Simulation summary

At the DFT (PBEsol) level, rock-salt TiN (-1% [110] uniaxial strain) (remark: without LO-TO splitting) shows a maximum zone-center phonon frequency (no LO-TO splitting) of 549 cm^-1.
In experiments on InN (wurtzite, P63mc), the Debye temperature is 660 K (calorimetric, calorimetry). According to DFT-LDA, B1 InN has a longitudinal wave speed cL in a polycrystal of 6.244 km s⁻¹, an isotropic aggregate VS of 3.570 km s⁻¹ and a Debye temperature from elastic constants of 510.2 K.
According to r2SCAN meta-GGA, WMoN2 [R3] (remark: doubtful: it includes the strain energy of another functional's geometry) has an E_f of -0.37 eV per atom.
According to PET-MAD-S 1.6 (machine-learned potential), ordered KCd₀.₅Zn₀.₅Sb [P6̄m2] has a lowest optical phonon frequency at Γ (imaginary shown as negative) of 39.39 cm^-1.